Computed values

gaseous In2(C12H27O4Si)2(Me)4 (C12H27O4Si has SMILES CC(C)(C)O[Si]([O-])(OC(C)(C)C)OC(C)(C)C) (from the crystal with space group Pnn2, 2 formula units per primitive cell, hypothetical packing copied from the Al analogue) was studied in rev-vdW-DF2, where its dipole moment equals 0.89 D, its mean In-O bond length equals 2.238 Å and its mean In-C bond length equals 2.160 Å.
gaseous Pt(acac)2(NH2)2 (acac: acetylacetonate) was studied in ωB97X-D3(BJ), where its dipole moment equals 1.95 D.
gaseous WO(SiCl3)F3 was studied in ωB97X-D3(BJ), where its dipole moment equals 0.05 D.
Within ωB97X-D3(BJ), gaseous RuCpBr(CO)2 is found to have a dipole moment of 5.91 D.